{"formula": "theta-aluminum oxide", "case": "aluminum–oxygen divacancy (Vac(Al)–Vac(O)), charge -2, spin 1/2, on the Al site with 4 O at a mean 1.77 Å and the O site with 3 Al at a mean 1.83 Å, about Cs symmetry, nucleus: Al with 6 O at 1.84 to 1.96 Å, part of the defect, 4.75 Å from the atom with the most spin", "xc": "PBEsol on HSE06 geometries", "remark": "the isotropic part lacks core polarization", "isotropic ²⁷Al HFCC [MHz]": -0.45, "b(²⁷Al) = (A∥ − A_iso)/2 [MHz]": 0.27}